Computed values

With ωB97X-D3(BJ), we obtain for gaseous Zn(OSiMe3)2⁻ (doublet, anion of: bis(trimethylsiloxo)zinc) a minimum Zn–O distance between central atom and ligand of 1.910 Å, a largest Zn–O separation between centre and ligand of 1.917 Å and a ∠O–Zn–O of 110 degrees.